r2SCAN run on K2HfRuO6 (Fm-3m), on the lattice of K2NbRuO6 finished: mean NN distance = 2.086 Å, average of the 6 shortest interatomic distances from the Hf site = 2.039 Å
r2SCAN run on Hf2Mo (P4/mmm), on the lattice of Ta2Mo finished: mean NN distance = 2.759 Å, average Hf-site bond length (first coordination sphere) = 2.998 Å
PBEsol run on orthorhombic SrMn2NAs (Cmcm), in the unit cell of CaMn2NAs finished: mean NN distance = 2.068 Å, average of the 4 shortest interatomic distances from the Sr site = 2.584 Å
HSE06 run on monoclinic AuAlS2 (P2/c), under uniaxial strain of +2.25% in the [001] direction, other dimensions fixed finished: mean NN distance = 2.349 Å, distance from sulfur to the closest atom in its first coordination shell = 2.339 Å, longest center-to-vertex distance in the S coordination polyhedron = 2.492 Å
r2SCAN run on tetragonal NaLiCuPS4 (I-4), (001) biaxial strain, ε_∥ = +1.6%, ε_⊥ = 0 finished: mean NN distance = 2.255 Å, distance from lithium to the closest atom in its first coordination shell = 2.519 Å, longest center-to-vertex distance in the Li coordination polyhedron = 2.519 Å
r2SCAN run on rhombohedral HfMoWC2 (R3m), in the unit cell of HfTiWC2 finished: mean NN distance = 2.150 Å, average of the 6 shortest interatomic distances from the Mo site = 2.218 Å
r2SCAN run on rhombohedral TaZrCrMo3 (R3m), in the unit cell of HfZrCrMo3 finished: mean NN distance = 2.761 Å, average of the 16 shortest interatomic distances from the Ta site = 3.126 Å
r2SCAN run on cubic lutetium disilicate (Fd-3m) finished: mean NN distance = 1.879 Å, lattice constant a = 9.511 Å, average of the 6 shortest interatomic distances from the Si site = 1.812 Å
r2SCAN run on rhombohedral In3Ga5P2As6 (R3m), (0001) biaxial strain, ε_∥ = +1.6%, ε_⊥ = 0 finished: mean NN distance = 2.489 Å, distance from indium to the closest atom in its first coordination shell = 2.569 Å, longest center-to-vertex distance in the In coordination polyhedron = 2.654 Å
r2SCAN run on cubic CdPdNiIn (F-43m), in the unit cell of MgPdNiIn finished: mean NN distance = 2.724 Å, average of the 8 shortest interatomic distances from the Cd site = 2.724 Å
PBEsol run on rhombohedral Ga3AlPAs3 (R3m), in the unit cell of In3AlPAs3 finished: mean NN distance = 2.547 Å, average of the 4 shortest interatomic distances from the Ga site = 2.565 Å
HSE06+D3 run on β-GaS (P63/mmc), +2.4% shear strain between [1-100] and [0001] finished: mean NN distance = 2.327 Å, distance from gallium to the closest atom in its first coordination shell = 2.327 Å, longest center-to-vertex distance in the Ga coordination polyhedron = 2.455 Å
r2SCAN run on Ge2SiC (P-4m2), +2.25% uniaxial strain along [110], other dimensions held finished: mean NN distance = 2.166 Å, distance from carbon to the closest atom in its first coordination shell = 2.110 Å, longest center-to-vertex distance in the C coordination polyhedron = 2.110 Å
PBEsol run on monoclinic TiAg2In (P2/m), in the unit cell of ZrAg2In finished: mean NN distance = 2.772 Å, average of the 14 shortest interatomic distances from the Ti site = 3.089 Å
r2SCAN run on L21 TaCo2Al, under uniaxial strain of -2.25% in the [110] direction, other dimensions fixed finished: mean NN distance = 2.524 Å, distance from cobalt to the closest atom in its first coordination shell = 2.522 Å, longest center-to-vertex distance in the Co coordination polyhedron = 2.567 Å
r2SCAN run on monoclinic TiTaSi2 (P2/m), in the unit cell of TiTaAl2 finished: mean NN distance = 2.829 Å, average of the 12 shortest interatomic distances from the Si site = 2.875 Å
r2SCAN run on orthorhombic SnSiO4 (Cmmm), +1.5% [001]/[010] shear strain finished: mean NN distance = 1.830 Å, distance from silicon to the closest atom in its first coordination shell = 1.753 Å, longest center-to-vertex distance in the Si coordination polyhedron = 1.878 Å
r2SCAN run on orthorhombic gallium orthoniobate (P21212), in the unit cell of AlNbO4 finished: mean NN distance = 1.920 Å, average of the 6 shortest interatomic distances from the Ga site = 1.969 Å
PBEsol run on monoclinic Sr4PtPd (C2/m), in the unit cell of Ba4PtPd finished: mean NN distance = 3.016 Å, average of the 3 shortest interatomic distances from the Sr site = 3.036 Å
HSE06 run on LuScGe2O7 (C2), on the lattice of LaScGe2O7 finished: mean NN distance = 1.843 Å, average of the 6 shortest interatomic distances from the Lu site = 2.310 Å
r2SCAN run on rhombohedral Ga4C3 (R-3m), in the unit cell of Al4C3 finished: mean NN distance = 1.958 Å, average Ga-site bond length (first coordination sphere) = 2.004 Å
r2SCAN run on Cu3Au-type PtCu3, under uniaxial strain of +3% in the [110] direction, other dimensions fixed finished: mean NN distance = 2.605 Å, distance from copper to the closest atom in its first coordination shell = 2.605 Å, longest center-to-vertex distance in the Cu coordination polyhedron = 2.683 Å
r2SCAN run on trigonal HfTi2ZrN4 (P3m1), in the unit cell of HfTi2MoN4 finished: mean NN distance = 2.154 Å, average of the 6 shortest interatomic distances from the Zr site = 2.231 Å
r2SCAN run on Au2HfCl2Br4 (C2/m), on the lattice of Tl2HfCl2Br4 (remark: doubtful: two programs disagree under PBEsol) finished: mean NN distance = 2.537 Å, average of the 11 shortest interatomic distances from the Au site = 3.485 Å